r2SCAN gives YRuPtSi2 [I-4m2] an interband ε2 at 0.5 eV of 29, an interband ε2 at 0.75 eV of 30, an interband ε2 at 1 eV of 30, an interband ε2 at 1.25 eV of 22, an interband ε2 at 1.5 eV of 20 and an interband ε2 at 2 eV of 20.

r2SCAN predicts that Sc2MgRh4In [P4/mmm] has a modulus of rigidity of 72.6 GPa, an E-modulus of 188 GPa, a lateral contraction ratio ν of 0.29, a D_calc of 8.32 g/cm³, a bulk modulus of 152 GPa and a universal elastic anisotropy (AU) of 0.01.

r2SCAN+U predicts that WFeMg2O6 [#14] has an electric field gradient Vzz at W of -7.21 ×10²¹ V/m² and an asymmetry parameter η of the W EFG tensor of 0.48.

r2SCAN shifted to the HSE06 gap gives Nd2LaK3O6 [#12] a refractive index n for 589 nm light polarised at 34° to the c axis of 1.80, a refractive index at 589 nm for light polarized along b of 1.90 and a principal refractive index at 589 nm (49° from a) of 1.90.